Computed values

DFT (r2SCAN) gives an In atom (with a share of the trapped electrons; neighbours O at 2.16, 2.21, 2.29 and 2.62 Å; nearest metal Zn at 3.09 Å; 3.19 Å from the defect) at an O vacancy holding one H (charge -1; as H on metal; the missing O was bonded to 1 In, 1 Ga and 1 Zn; nearest metals Ga at 1.7 Å, Zn at 1.9 Å, Zn at 2.9 Å, In at 3.2 Å and In at 3.6 Å) in InGaZnO4 (amorphous, low density, 5.24 g/cm³) (remark: not checked against measurements; a learned potential made the glass; it may ionize in a larger cell; metals trap two of the electrons, and in HSE06 such forms are almost never as stable as charge +1; without the cell's charged background, about 0.2 eV higher per unit of positive charge; with the core hole its sign may differ) an In 1s BE shift (initial state only) vs. mean In BE of the defect-free film of -0.18 eV and a ΔE_B(In 1s, initial state) with respect to the same site in the defect-free cell of -0.26 eV.